Simulation summary

r2SCAN+rVV10 shifted to the HSE06 gap predicts that Br5SbTl2 (C2) has a refractive index at long wavelengths of 2.19, an electronic permittivity of 4.82, a refractive index at 589 nm of 2.73, a birefringence at long wavelengths of 0.104, a birefringence at 589 nm of 1.126 and an onset of direct absorption at 1 per μm of 2.06 eV. r2SCAN+U shifted to the HSE06 gap predicts that AlAu2NiO6 (C2/c) has a refractive index at long wavelengths of 2.60, an electronic permittivity of 6.75, a refractive index at 589 nm of 2.89, a birefringence at long wavelengths of 0.500, a birefringence at 589 nm of 0.558 and an onset of direct absorption at 1 per μm of 2.35 eV. r2SCAN shifted to the HSE06 gap predicts that F7FrRb2Si (P4/mbm) has a refractive index at long wavelengths of 1.47, an electronic permittivity of 2.15, a refractive index at 589 nm of 1.47, a birefringence at long wavelengths of 0.007, a birefringence at 589 nm of 0.008 and a Abbe number of 100. r2SCAN shifted to the HSE06 gap gives double perovskite LuO6ReSr2 a refractive index at long wavelengths of 2.61, an electronic permittivity of 6.81, a refractive index at 589 nm of 1.07, a birefringence at long wavelengths of 0.716, a birefringence at 589 nm of 2.611 and an onset of direct absorption at 1 per μm of 1.47 eV.